1. intermediate in the aqueous cleavage of the Si-H bond of Si(SiH3)3-H (a cluster model of silicon) by HF2⁻, 4 further explicit waters, etchant at 1 mol/L, associative path; at this point: adduct: B3LYP-D4/C-PCM internuclear distance of the scissile Si–H bond to the leaving group 1.492 Å, Si-F bond length (entering group) 1.920 Å, bond angle between the newly attached and departing groups 86 °
2. amorphous In-Ga oxide (In:Ga = 1:5), O atom (bonded to 3 Ga; 3.74 Å from the defect) at interstitial H (charge +1; as a hydroxyl; nearest metals Ga at 2.3 Å, Ga at 2.5 Å, Ga at 2.6 Å, Ga at 2.7 Å and Ga at 2.9 Å): LAK on r2SCAN geometries (remark: such values missed their lab check; a learned potential made the glass) C_Q(¹⁷O) 3.02 MHz
3. In-Ga-O in the amorphous phase (In:Ga at. ratio 3:1), H atom (neighbours In at 1.78 Å (which has 5 O), In at 2.36 Å (5 O); nearest O at 2.54 and 2.67 Å) at an O vacancy with one H 3.6 Å away (charge -1; as H on metal; the missing O was bonded to 3 In and 1 Ga; the metals nearest to the vacant site are Ga at 1.3 Å, In at 1.7 Å, In at 2.6 Å, In at 2.6 Å and In at 3.7 Å): HSE06 on r2SCAN geometries (remark: such values missed their lab check, which had only other elements; a learned potential made the glass; metals trap two of the electrons, and in HSE06 such forms are almost never as stable as charge +1) ²H quadrupolar coupling constant (C_Q) 0.057 MHz, EFG tensor asymmetry 0.08
4. w-aluminum nitride, substitutional P on the N site (P_N), spin state with total moment 0 μB for defect charge +2 and 1 μB for defect charge +1, metastable form of the defect at charge +2: DD-r2SCAN configuration coordinate displacement ΔQ for the +2/+1 transition 6.04 amu^½ Å, maximum displacement of any atom between the q = +2 and q = +1 geometries 0.77 Å
5. H/Si(110) at a coverage of one H on every top-layer Si atom, etch step (*Si)(*SiH)2SiCl + HF(g) → (*Si)(*SiH)SiClF + *SiH2 (HF breaking the Si-Si chain bond), periodic slab with a lateral area of 1.25 nm²: HSE06-D3(BJ)//r2SCAN+rVV10 with a ωB97M-V cluster correction (remark: not checked against measurements) reactant adsorption energy (negative if bound) -0.21 eV, ΔE_rxn from isolated reactants to product 0.14 eV
6. cubic gallium arsenide, C–vacancy complex (C_As–V_As), charge -1, spin 1/2, about C1 symmetry, nucleus: C with 4 Ga at 1.98 to 2.07 Å, part of the defect, 4.67 Å from the atom with the most spin: HSE (remark: this charge is never the stable one) A(¹³C) principal value (smallest in magnitude) -0.20 MHz, A(¹³C) principal value (second largest in magnitude) -0.26 MHz, principal ¹³C hyperfine coupling constant of largest magnitude 0.71 MHz, core contribution to A_iso(¹³C) -0.19 MHz
7. AlN (hexagonal, P63mc) with 2.78% Te occupancy on the N site (1.3×10²¹ cm⁻³), periodic charge-neutral dopants, lattice of the undoped crystal from r2SCAN, site point group m, no spin-orbit coupling: HSE06 on r2SCAN geometries (remark: not checked against measurements) total moment μ_tot per dopant 1 Bohr magnetons, Te local moment 0.00 Bohr magnetons, mag. moment on the atoms bonded to Te 0.14 Bohr magnetons
8. cubic ordered Ga0.875Al0.125As in No. 216, N interstitial (N_i), alloy with an ordered atomic arrangement: DD-RSH-CAM (remark: a lower state may be missing; this method missed its lab check) highest stable charge q 0.00 e, lower limit of the stable charge states -1 e